Computed values

Task: estimate the r2SCAN ΔSCF on r2SCAN+rVV10 geometries result for a surface Al atom (bonded to 3 O, and to N of the adsorbate; 0.6 Å above the adsorbate-free surface's top heavy atom; one of 2 alike) beside reacted SiMe2(NMe2)2 (split into C4H12NSi (on Al and O) and C2H6N (on Al)) on clean α-Al2O3(0001) surface (surface concentration Γ = 0.73 nm⁻²) (remark: its lab check passed, but had no case like this; its calibration, in a metal, may not carry over; other products may be lower).
Answer: Al 2p3/2 XPS peak position on a binding-energy scale zeroed at the adsorbate-free surface's vacuum level and calibrated with one measured line 77.90 eV

Task: estimate the HSE06 ΔSCF on r2SCAN+rVV10 geometries result for a surface Al atom (bonded to 3 N, and to C of the adsorbate; 0.1 Å above the adsorbate-free surface's top heavy atom; one of 2 alike) beside intact adsorbed InMe3 on clean AlN(10-10) slab (surface concentration Γ = 1.08 nm⁻²) (remark: its lab check passed, but had no case like this; partly dissociated, with a bond stretched by over 18%; its calibration, in a metal, may not carry over; at best metastable, as a reacted form is lower).
Answer: Al 2p3/2 XPS peak position on a binding-energy scale zeroed at the adsorbate-free surface's vacuum level and calibrated with one measured line 77.34 eV